First-principles data

Task: estimate the TPSS result for ordered Ga0.6Al0.4As [I-4m2].
Answer: V/N 23.3 A^3/atom

Q: What does PET-OMat-S (machine-learned potential) give for Na2FeSnS4 [Fmm2]?
A: The V/N is 25.3 A^3/atom.

Task: estimate the r2SCAN meta-GGA result for SrVO2H [P4/mmm].
Answer: V/N 11.4 A^3/atom

Task: estimate the DFT (PBEsol) result for Y4Ir7Pb6 [Im-3m] (-0.5% uniaxial strain along [001]).
Answer: V/N 20.1 A^3/atom

Task: estimate the r2SCAN meta-GGA result for Sr2Sc2O5 [Pbam] (at 6 GPa).
Answer: V/N 13.7 A^3/atom

Q: What does PBEsol+D3(BJ) give for antimonous chloride [Ama2]?
A: The V/N is 29.1 A^3/atom.

Task: estimate the r2SCAN meta-GGA result for ordered Mg0.25Zn0.75Se [P-43m].
Answer: V/N 23.5 A^3/atom

Q: What does PET-MAD-S 1.6 (machine-learned potential) give for MgTi2B6 [P6/mmm]?
A: The V/N is 8.7 A^3/atom.